| Formula | Space group | Case | Theory | Result |
|---|---|---|---|---|
| FeSb2 | Pnnm | (010) surface, 6.5 Å film | GGA-PBE | ⟨d_NN⟩ 2.554 Å; slab thickness between the outermost nuclei 5.268 Å; shortest interatomic contact 2.544 Å |
| B4As3N | P-43m | - | DFT-LDA | G_Hill 158.5 GPa; aggregate Young's modulus Y (VRH) 364.9 GPa; mixing energy relative to BAs and BN in the F-43m structure 440.8 meV atom⁻¹; ν_H 0.151; estimated Vickers hardness (empirical correlation) 23.93 GPa; speed of sound (longitudinal, polycrystalline) 8.545 km s⁻¹ |
| YNi2B2C | I4/mmm | (1 0 0) surface, 7.0 Å thick | GGA-PBEsol | γ_surf 2.44 J/m2 |
| InGaO3 II | - | (10-10) surface, 11.5 Å thick | GGA-PBEsol | ionisation energy 6.04 eV |